Computed values

DFT-PBEsol predicts that a freestanding sheet of BiAsS₃ (keeping the BiSbS₃ lattice) has an EA of 5.3 eV. DFT-HSE06 predicts that monoclinic aluminum vanadium nitride Al₃V₃N₈ (Pm, monoclinic) (+1.5% biaxial strain parallel to (100)) has a calculated band gap of 1.1 eV. SevenNet-l3i5 (machine-learned potential) predicts that B2 RuAl (Pm-3m) (+1.2% uniaxial strain along [001]) has a lowest Γ-point phonon frequency excluding acoustic modes (imaginary reported as negative) of 231.8 1/cm. PET-MAD-S 1.6 (machine-learned potential) predicts that orthorhombic intermetallic Hf₂ZrAl (Pmm2, orthorhombic) (+1.6% biaxial strain parallel to (010)) has an atomic volume of 21 A^3/atom. MS2 gives Al3P2As (P3m1) (+1.5% uniaxial strain along [0001]) a strain energy E_s of 2.298 meV per atom and a tension-positive uniaxial stress of 2.309 GPa. MACE-MPA-0 (machine-learned potential) predicts that orthorhombic Ba₂SbNbO₆ (Amm2, orthorhombic) (remark: doubtful: it relaxed to a cell whose proportions differ from the given one's by over 8%) has an E_f of -2.5 eV/atom. GFN1-xTB (tight binding) gives hexagonal B₂NP (P6̄m2, hexagonal) (under 4 GPa) (remark: doubtful: it relaxed to a cell whose proportions differ from the given one's by over 8%) an atomic volume of 12 A^3/atom. DFT-PBE predicts that orthorhombic intermetallic Ta₂V₃Mo₃ (Pmm2, orthorhombic) has an atomic volume of 16 A^3/atom.